Computed values

We ran PET-MAD-S 1.6 (machine-learned potential) on hexagonal InHfN$_{2}$F in P-6m2 and found that its C$_{11}$ is 221.4 GPa, its C$_{12}$ is 211.3 GPa, its C$_{13}$ is 30.43 GPa, its C$_{33}$ is 490.0 GPa and its C$_{44}$ is -1616 GPa. We ran MACE-MPA-0 (machine-learned potential) on rhombohedral PbTiO$_{3}$ in R3m (remark: doubtful: the cell is unstable against strain in DFT) and found that its C$_{11}$ is 222.7 GPa, its C$_{12}$ is 81.05 GPa, its C$_{13}$ is 39.60 GPa, its C$_{33}$ is 172.9 GPa and its C$_{44}$ is -19.06 GPa. We ran PBE on tetragonal KNa$_{2}$SbI$_{6}$ in P4/m (remark: doubtful: the cell is unstable against strain in DFT) and found that its C$_{11}$ is 11.70 GPa, its C$_{12}$ is 7.65 GPa, its C$_{13}$ is 4.51 GPa, its C$_{33}$ is 39.40 GPa and its C$_{44}$ is -10.53 GPa. When trigonal LaLuO$_{3}$ in P3m1 is calculated with MACE-MPA-0 (machine-learned potential), the C$_{11}$ is 169.3 GPa, the C$_{12}$ is 150.2 GPa, the C$_{13}$ is 74.77 GPa, the C$_{33}$ is 147.1 GPa and the C$_{44}$ is 49.54 GPa. We ran PET-OMAD-S (machine-learned potential) on rhombohedral Sn$_{2}$C$_{3}$Si$_{3}$ in R3m and found that its C$_{11}$ is 239.4 GPa, its C$_{12}$ is 76.13 GPa, its C$_{13}$ is 19.16 GPa, its C$_{33}$ is 100.6 GPa and its C$_{44}$ is -60.53 GPa. We ran MACE-MPA-0 (machine-learned potential) on TiCu in P63/mmc and found that its C$_{11}$ is 97.11 GPa, its C$_{12}$ is 106.0 GPa, its C$_{13}$ is 78.18 GPa, its C$_{33}$ is 143.1 GPa and its C$_{44}$ is 23.27 GPa. When Ti in Im-3m is calculated with AM05 (remark: doubtful: the cell is unstable against strain in DFT), the C$_{11}$ is 103.0 GPa, the C$_{12}$ is 119.7 GPa and the C$_{44}$ is 43.37 GPa. We ran SevenNet-0 (machine-learned potential) on hexagonal Pt$_{2}$Zn$_{3}$ in P6$_{3}$/mmc and found that its C$_{11}$ is 91.43 GPa, its C$_{12}$ is 95.11 GPa, its C$_{13}$ is 106.8 GPa, its C$_{33}$ is 187.9 GPa and its C$_{44}$ is 39.37 GPa. We ran PBE+D3(BJ) on O3-NiO$_{2}$ and found that its C$_{11}$ is 302.6 GPa, its C$_{12}$ is 68.35 GPa, its C$_{13}$ is 8.86 GPa, its C$_{33}$ is 33.71 GPa and its C$_{44}$ is -4.12 GPa. We ran PET-OMAD-S+D3(BJ) (machine-learned potential) on cubic Sc$_{2}$CaS$_{4}$ in Fd-3m and found that its C$_{11}$ is 108.8 GPa, its C$_{12}$ is 37.00 GPa, its C$_{13}$ is 73.32 GPa, its C$_{33}$ is 75.03 GPa and its C$_{44}$ is 35.34 GPa. We ran SevenNet-0 (machine-learned potential) on K2LiFeF6 in P-3m1 and found that its C$_{11}$ is 44.36 GPa, its C$_{12}$ is 16.90 GPa, its C$_{13}$ is 8.88 GPa, its C$_{33}$ is 74.71 GPa and its C$_{44}$ is -2.27 GPa. When Ca3Mn2O8 in R-3m is calculated with PET-OMat-S (machine-learned potential), the C$_{11}$ is 110.2 GPa, the C$_{12}$ is 65.88 GPa, the C$_{13}$ is 74.63 GPa, the C$_{33}$ is 206.1 GPa and the C$_{44}$ is -17.72 GPa.